Computed values

hexagonal TiFe₆Ge₄Si₂ (P6/mmm) was studied in DFT-PBEsol (remark: doubtful), where its a-axis length equals 4.879 Å, its lattice constant c equals 7.793 Å, its ρ_calc equals 7.540 g/cm³, its mean nearest-neighbour (NN) spacing equals 2.418 Å, its minimum first-shell coordination distance d_min of Si equals 2.353 Å and its maximum first-shell bond length around silicon equals 2.353 Å. Within HSE12s, hexagonal LaLuNi₄Ga₂ (P6̄m2) (remark: without LO-TO splitting) is found to have a maximum zone-center phonon frequency (no LO-TO splitting) of 233 cm⁻¹. Within DFT-PBEsol, tetragonal MgLi₂SiSe₄ (I4̄2m) is found to have a volume per atom of 23 Å^3/atom. Within DFT-PBEsol, orthorhombic MnCo₂Ni₄Pt (Fmm2) is found to have a net magnetization of 1.2 μB/atom.